Within r2SCAN meta-GGA, LuCo3CuB (space group No. 191) (remark: the magnetic order is undecided) is found to have a net magnetic moment of 0.4 μB/atom.
Within the study of adsorption in HSE06+D4 (starting from r2SCAN's structures), the (101) surface of Ba3Y2O6 (space group I4/mmm) is found to have an adsorption energy of F by HSE06+D4 of 0.363 eV.
NH4(HF)3F (space group No. 161) was studied in r2SCAN+rVV10, where its depth of the self-trapped hole's level equals 6.20 eV and its hole self-trapping energy equals 2.721 eV.
Within r2SCAN+rVV10, Sc3AlN (space group Pm-3m) is found to have a net magnetic moment of 0.0 μB/atom.
HfIrGa (space group No. 189) was studied in GGA-PBEsol, where its bulk modulus equals 191 GPa.
Experimentally, Bi2TeSe2 (R-3m) has a density of 7.94 g/cm³ (tetradymite structure, from X-ray cell). Within optB86b-vdW, skippenite (Bi2TeSe2) (space group No. 166) is found to have a density of 7.58 g/cm³ and an energy above competing phases of 37 meV/atom.
Within r2SCAN+rVV10, ordered CuAlTe1.5S0.5 (space group No. 5) is found to have a formation energy of -0.5 eV/atom.
Within r2SCAN+DMFT at 600 K with a fixed double counting, Mn2FeRh (space group No. 216) (double counting: fixed, kelvin: 600) is found to have a magnetic ions' share of the states at the poorer edge of the gap by DMFT, taken as 0 if there is no gap or a wide band sets it of 0.00 %.
The (01-12) face of RhPt (space group No. 166) was studied in r2SCAN meta-GGA, where its work function equals 5.5 eV.
The (01-1) face of Mn6Ga29 (space group No. 2) was studied in RPBE, where its adsorption energy of H by RPBE equals -0.59 eV, its adsorption energy of OH by RPBE equals -0.46 eV and its adsorption energy of H less that of OH by RPBE equals -0.13 eV.
The (211) face of LuMnRu (space group No. 74) (slab: large) was studied in RPBE, where its adsorption energy of CO by RPBE equals -2.197 eV.
Cl at an interstitial site (Cl_i) in ZrAl4C4 (space group No. 164) was studied in r2SCAN meta-GGA, where its binding energy of one added Cl atom equals -3.73 eV, its volume that one added Cl atom takes up equals 22.2 Å³ and its change of the cell's net moment with one Cl atom added equals 0.00 μB.
Within r2SCAN meta-GGA, the (102) face of Cu3AsSe4 (space group No. 121) is found to have a work function of 5.4 eV.
SrAg2In3 (space group No. 191) was studied in r2SCAN meta-GGA, where its formation energy equals -0.3 eV/atom.
Within r2SCAN+U+rVV10, α-MnMoO4 (space group C2/m) (remark: or more) is found to have a hole mass in the heaviest direction of 50 mₑ.
Interstitial O in Ti4MoIr3 (space group I4/mmm) was studied in r2SCAN meta-GGA, where its volume that one added O atom takes up equals 8.7 Å³ and its change of the cell's net moment with one O atom added equals 0.00 μB.